a wurtzite-type Al0.75Sc0.25N(0001) capacitor with C-terminated TaC(111) electrodes at zero bias (8-cation-layer film, minority cations ordered in zigzag chains, rocksalt TaC electrodes strained to the film lattice, monodomain with sharp interfaces, at the contact where P points toward the electrode) was studied in r2SCAN+rVV10 (remark: not checked against measurements), where its areal density of contacts between aluminum in the film and carbon in the electrode equals 8.4 per nm², its smallest interatomic separation between film-side Al and electrode-side C equals 2.04 Å, its average length of interfacial contacts between Al atoms of the film and C atoms of the electrode equals 2.04 Å, its areal density of contacts between scandium in the film and carbon in the electrode equals 2.8 per nm², its smallest interatomic separation between film-side Sc and electrode-side C equals 2.19 Å and its average length of interfacial contacts between Sc atoms of the film and C atoms of the electrode equals 2.19 Å.

an isolated pair of neutral Al and Ca atoms (lowest electronic state found) was studied in scalar-relativistic r2SCAN, where its ε_HOMO(R = 0.45 Å) equals -5.94 eV, its ε_HOMO(R = 0.5 Å) equals -5.75 eV, its ε_HOMO(R = 0.6 Å) equals -4.71 eV, its ε_HOMO(R = 0.7 Å) equals -3.47 eV, its ε_HOMO(R = 0.8 Å) equals -2.54 eV and its ε_HOMO(R = 0.9 Å) equals -3.08 eV.

CH2C(CH)CH2* → CH2CCH2* + CH* on Si-terminated tetragonal WSi2(112) was studied in harmonic transition-state theory on RPBE//rev-vdW-DF2 (remark: the barrier may be too low, as DFT didn't follow the whole path), where its log10 of the forward rate coefficient in s⁻¹ at 200 °C equals -2.6, its log10 of the forward rate coefficient in s⁻¹ at 300 °C equals 0.1 and its log10 of the forward rate coefficient in s⁻¹ at 400 °C equals 2.0.

Within DFT-r2SCAN, an O atom (bonded to 1 Ga and 2 Zn; 3.28 Å from the defect) at an O vacancy holding one H (charge +1; as H on metal; the missing O was bonded to 4 Zn; nearest metals Zn at 1.8 Å, Zn at 1.9 Å, Zn at 1.9 Å, Zn at 2.7 Å and Ga at 3.8 Å) in a-GaZnO (Ga:Zn = 1:5) (remark: not checked against measurements; a learned potential made the glass; without the cell's charged background, about 0.2 eV higher per unit of positive charge; with the core hole its sign may differ) is found to have an O 1s BE shift (initial state only) vs. mean O BE of the defect-free film of 0.03 eV and a change in the atom's initial-state O 1s binding energy on introducing the defect of 0.21 eV.

One CO molecule in amorphous SiOC (9 at.% C, no H, modeled as Si42C10O64) (deepest energy well in a single cell, centered 3.23 Å from the closest atom of the undisturbed matrix, with a closest contact of 3.12 Å between C and O) was studied in r2SCAN on r2SCAN+rVV10 geometries (remark: not checked against measurements; the glass is a bond-switching model; for the intact gas, which may also react with the glass), where its E_sol (vs. free gas, < 0 if bound) equals -0.12 eV.

Within DFT-r2SCAN, Al in #225 (fully relaxed (001)[110] shear deformation) is found to have a lowest vibrational frequency of a small supercell strained 14% in shear (rigid translations removed, imaginary shown as negative) of 2.62 THz and a lowest vibrational frequency of a small supercell strained 17.5% in shear (rigid translations removed, imaginary shown as negative) of 1.79 THz.

Within scalar-relativistic r2SCAN, a two-atom system of uncharged Cu and Ir in free space (lowest state found, V(r)/(Z_1Z_2e²/4πε_0r)) (remark: not checked against measurements; lacks spin-orbit coupling, which matters here) is found to have a screening function at r = 1.6 Å of 0.000340, a screening function at r = 1.8 Å of 2.78e-05, a screening function at r = 2 Å of -0.000116 and a screening function at r = 2.2 Å of -0.000172.

one Cu atom on free-standing monolayer 1H-WS2 with two neighbouring empty S columns was studied in rev-vdW-DF2 on r2SCAN+rVV10 geometries (remark: the same calculation in r2SCAN+rVV10 missed its lab check), where its transition-state energy relative to the isolated atom, for passage through the sheet equals -0.82 eV and its energy of the penetration transition state referenced to the adatom on the pristine sheet equals 0.29 eV.

MoNiP2 in P63/mmc (r2SCAN structure) was studied in HSE06 + Boltzmann transport with a constant relaxation time (remark: the same calculation in r2SCAN missed its lab check on Hall coefficients for a constant mean free path; the mean Hall coefficient's sign depends on the scattering that is assumed), where its ordinary low-field Hall coefficient RH for B ∥ a at 295 K (negative for electrons) equals 7.60 ×10⁻¹⁰ m³/C, its low-field ordinary Hall coeff. (295 K, B ∥ c, n-type negative) equals -10.6 ×10⁻¹⁰ m³/C and its ordinary RH at 295 K (low-field limit, directional average, negative if electron-like) equals 1.53 ×10⁻¹⁰ m³/C.

Within r2SCAN + spin-orbit coupling + Boltzmann transport, CuAu-type MgIn (remark: the same calculation in r2SCAN missed its lab check) is found to have a ρa(295 K), phonon-limited of 5.29 μΩ cm, a ρph along the c axis at 295 K of 6.36 μΩ cm and a direction-averaged phonon-limited resistivity at 295 K of 5.61 μΩ cm.

Within transition-state theory on RPBE//r2SCAN+rVV10, the etch step *AlF2 + *O + HF(g) + HF(g) → *AlF2-F + *O-H + HF(g) (HF splitting its H-F bond over AlF2 and O, with a second HF as the proton's relay) on a-Al2O3 with F at an areal density of 7.2 × 10¹⁴ cm⁻² (starting bonds around the site's Al atom, in Å: r(Al–F) = 1.65 and 1.72, r(Al–O) = 1.79 and 1.82, lateral cell area 1.11 nm²) (remark: not checked against measurements; a higher saddle may lie on the way; a lower path may exist; one patch of a glass that a learned potential made; one site of one small amorphous model; the barrier may be largely the molecule's release from another site; the products lie above the transition state; the surface is metastable, as it has a lower form) is found to have a common logarithm of the rate coefficient in s⁻¹ for crossing the barrier from the adsorbed state at 25 °C of -6.7, a common logarithm of the rate coefficient in s⁻¹ for crossing the barrier from the adsorbed state at 250 °C of 1.9 and a common logarithm of the rate coefficient in s⁻¹ for crossing the barrier from the adsorbed state at 600 °C of 6.5.

Within r2SCAN+rVV10, SiMe3(OMe) adsorbed on dried amorphous SiO2, with strained, exposed Si and 1.4 free OH per nm² (molecularly adsorbed at 0.69 per nm²) (remark: this method missed its lab check; one small patch, and a learned potential made the glass; the surface is metastable, as it has a lower form) is found to have an adsorption energy (negative if bound) of -1.53 eV.

An O atom (bonded to 2 In and 1 Ga; to 2 In, 1 Ga and 1 Zn without the defect; 3.93 Å from the defect) at interstitial H (charge -1; as a hydroxyl; nearest metals Ga at 2.3 Å, In at 2.4 Å, Ga at 2.4 Å, Ga at 2.6 Å and In at 3.0 Å) in InGaZnO4 (amorphous) was studied in DFT-r2SCAN (remark: such values missed their lab check; a learned potential made the glass; metals trap two of the electrons, and in HSE06 such forms are almost never as stable as charge +1; includes a lasting rearrangement of the glass), where its ¹⁷O NMR quadrupolar coupling parameter C_Q equals 4.79 MHz and its electric-field-gradient (EFG) asymmetry η equals 0.45.

the aqueous equilibrium [Si(C3H3O4)(OH)3] + C3H4O4 ⇌ [Si(C3H2O4)(C3H3O4)(OH)(H2O)2] (ligand, in any protonation state: malonate) was studied in ωB97M-V/C-PCM//B3LYP-D4 with no outer waters (remark: not checked against measurements, and ωB97M-V/SMD's mean absolute error on binding constants is 8.1 log units), where its log10 equilibrium constant (25 °C) equals -10.9.

Within ωB97M-V//ωB97X-D3(BJ), the gas-phase oxidative addition NbCp(CO)3 + NH3 → NbH(NH2)Cp(CO)3 (remark: this method missed its lab check on transition metals' reaction enthalpies) is found to have a 298 K reaction enthalpy of -44.5 kJ mol⁻¹, a Gibbs free energy of the products relative to the reactants at 100 °C and 1 bar of 11.9 kJ mol⁻¹, a Gibbs free energy of the products relative to the reactants at 200 °C and 1 bar of 26.7 kJ mol⁻¹, a Gibbs free energy of the products relative to the reactants at 300 °C and 1 bar of 41.2 kJ mol⁻¹ and a Gibbs free energy of the products relative to the reactants at 400 °C and 1 bar of 55.3 kJ mol⁻¹.

A Zn atom (bonded to 5 O; 2.60 Å from the defect) at interstitial H (charge +1; as a hydroxyl; nearest metals Ga at 2.3 Å, Zn at 2.6 Å, Ga at 2.9 Å, In at 3.1 Å and Ga at 3.2 Å) in In-Ga-Zn oxide (amorphous, 2:2:1 metal atomic ratio) was studied in DFT-r2SCAN (remark: not checked against measurements; a learned potential made the glass; includes a lasting rearrangement of the glass; without the cell's charged background, about 0.2 eV higher per unit of positive charge; with the core hole its sign may differ), where its Zn 1s BE shift (initial state only) vs. mean Zn BE of the defect-free film equals 0.42 eV and its change in the atom's initial-state Zn 1s binding energy on introducing the defect equals -0.03 eV.